Q: What does HSEsol give for Cs2GeI2Br4 (P4/mmm)?
A: The mean atomic volume is 36.8 Å³ per atom.

Q: What does r2SCANh give for V3F8 (C2/m, No. 12)?
A: The mean atomic volume is 12.7 Å³ per atom.

Task: estimate the DFT-r2SCAN result for HfNiSi (P-62m, No. 189).
Answer: mean atomic volume 14.5 Å³ per atom

Q: What does r2SCAN+U give for Rb3Cr4F12 (R-3, No. 148)?
A: The mean atomic volume is 14.9 Å³ per atom.

Task: estimate the r2SCAN+rVV10 result for BaGeF4 (Aem2, No. 39).
Answer: mean atomic volume 16.1 Å³ per atom

Q: What does DFT-r2SCAN give for Na6Si2O7 (P1, No. 1)?
A: The mean atomic volume is 12.8 Å³ per atom.

Q: What does DFT-r2SCAN give for Mn2Ni2Ga (R-3m)?
A: The mean atomic volume is 12.4 Å³ per atom.

Task: estimate the DFT-r2SCAN result for NaTlTaF7 (Cmcm).
Answer: mean atomic volume 15.5 Å³ per atom

Q: What does r2SCAN+rVV10 give for CsNaTiS3 (Cmcm, No. 63)?
A: The mean atomic volume is 26.1 Å³ per atom.

Q: What does r2SCAN+rVV10 give for Ni(NH3)2I2 (C2/m, No. 12)?
A: The mean atomic volume is 13.5 Å³ per atom.

Task: estimate the DFT-PBE result for antiperovskite Mn3CuN (Pm-3m).
Answer: mean atomic volume 11.3 Å³ per atom

Q: What does r2SCAN+rVV10 give for NaLi2Ac3P4 (R-3m, No. 166)?
A: The mean atomic volume is 24.5 Å³ per atom.